DFT results

We ran RPBE on Ag₂AuSb in P3m1 and found that its cell volume per atom is 21.2 Å³/atom.

We ran DFT-PBEsol on zinc-blende GaP in F-43m and found that its modulus of rigidity (Hill average) is 53.20 GPa, its Young's modulus (Voigt–Reuss–Hill average) is 132.0 GPa, its elastic stiffness c11 is 134.4 GPa, its elastic stiffness c12 is 60.04 GPa, its elastic stiffness c44 is 67.64 GPa and its ν_H is 0.241. Experiment gives GaP (F-43m) a shear modulus of 56.5 GPa, a Young's modulus of 140 GPa, a C11 of 140 GPa, a C12 of 62.53 GPa (zincblende, single crystal, 300 K, n-type, 1-8e16 cm-3), a C44 of 70.3 GPa (cubic) and a Poisson's ratio of 0.305 (298 K).

We ran DFT-PBEsol on CdZnC₂O₆ in R-3 and found that its density is 4.773 g/cm^3, its avg. NN distance r_NN is 1.475 Å, its cell parameter a is 4.804 Å, its lattice parameter c is 15.55 Å, its mean nearest-neighbour (NN) distance of cadmium for a coordination number of 6 is 2.304 Å and its mean nearest-neighbour (NN) distance of zinc for a coordination number of 6 is 2.097 Å.

When famatinite Cu₃SbS₄ in I-42m (under an applied pressure of 8 GPa) is calculated with DFT-PBEsol (remark: doubtful), the bulk resistivity at room temperature is 108.0 uOhm cm.